Simulation summary

At the TASK level, an O vacancy with added Cl near the interface of orthorhombic Hf0.5Zr0.5O2(100) on amorphous Al2O3 (within non-crystalline Al2O3, 0.0 Å from interface no. 1) (remark: one site in one model; shallow levels aren't counted) shows a stable charge q for EF at the VBM of orthorhombic Hf0.5Zr0.5O2 of 2 e and a favored charge state at EF = EC of orthorhombic Hf0.5Zr0.5O2 of -2 e.

At the TASK level, an O vacancy with added F near the interface of orthorhombic Hf0.5Zr0.5O2(100) on amorphous SiO2 (5.9 Å from interface 1, on the orthorhombic Hf0.5Zr0.5O2 side) (remark: one site in one model; shallow levels aren't counted) shows a stable charge q for EF at the VBM of orthorhombic Hf0.5Zr0.5O2 of 1 e and a favored charge state at EF = EC of orthorhombic Hf0.5Zr0.5O2 of 0.00 e.